Computed values

formula	space group	system	functional	average nearest-neighbor distance around C (CN = 6) [Å]
orthorhombic ZrNbCN	Pmm2	4/4 superlattice	DFT (PBE)	2.274